[r²SCAN] trigonal MgAl2Ge2 (#164): mean formation energy of a set of vacancies = 1.30 eV
[r²SCAN] LaGaSe2 (Cmcm): mass density = 5.51 g/cm³, decomposition energy ΔEd (compound minus competing phases) = 65 meV/atom, energy of cohesion = 4.53 eV/atom, electronic DOS g(EF) = 0.14 per eV per atom
[r²SCAN+rVV10] Nb21S8 (I4/m), (100) surface: work function φ = 3.90 eV
[r²SCAN] PtAu5 (C2/m), (101) surface: work function φ = 5.30 eV
[r²SCAN+rVV10] monoclinic BaAs2Se4 (#14): bulk modulus B0 = 27 GPa
[r²SCAN] Cs2BaP2O6 (R-3m): mass density = 4.41 g/cm³, decomposition energy ΔEd (compound minus competing phases) = 10 meV/atom, energy of cohesion = 5.07 eV/atom
[HSEsol] cubic Sc16Ge7SbSe32 (#215): average volume per atom = 25.2 A^3/atom
[r²SCAN] tetragonal TiNbC2 (#123): mass density = 6.37 g/cm³, energy of cohesion = 7.41 eV/atom, electronic DOS g(EF) = 0.306 per eV per atom
[the study of doping limits (r²SCAN, against HSE06's band edges)] orthorhombic NaInSn2 (#19): n-type Fermi-level pinning position below the conduction band edge = -0.39 eV, p-type doping limit relative to the valence band maximum = 0.19 eV
[HSE06] LiNbO3-type ZnTiO3 (#161): calculated minimum direct band gap = 4.64 eV [experimental value: ZnTiO3 (R-3): band gap = 3.1 eV]
[r²SCAN+rVV10] InGa2Te3 (C2/m): mass density = 5.48 g/cm³, decomposition energy ΔEd (compound minus competing phases) = 18 meV/atom, energy of cohesion = 3.11 eV/atom
[r²SCAN] rhombohedral Y3ZrO6 (#148): rigidity modulus = 62 GPa, elastic modulus (E) = 163 GPa
[the study of a defect (r²SCAN, against HSE06's band edges)] rhombohedral Bi6MoO12 (#148), interstitial P atom (P_i): ΔHf of the defect at EF = E_VBM + Eg/2 in its most favorable growth limit = -0.30 eV, formation energy of the interstitial with the Fermi level at midgap, referenced to the pure element = -5.02 eV
[r²SCAN] triclinic Ni6O7 (#2), (104)-oriented surface: r²SCAN adsorption energy of H2O = -0.75 eV, r²SCAN adsorption energy of NH3 = -1.04 eV, r²SCAN relative adsorption energy ΔΔE_ads(H2O − NH3) = 0.285 eV
[r²SCANh] CaGeO3 perovskite (Pnma): calculated minimum direct band gap = 3.88 eV, mass density = 5.21 g/cm³, decomposition energy ΔEd (compound minus competing phases) = 64 meV/atom [experimental value: density = 5.17 g/cm³ (perovskite)]
[r²SCAN] tetragonal TiTaC2 (#123): average volume per atom = 10.7 A^3/atom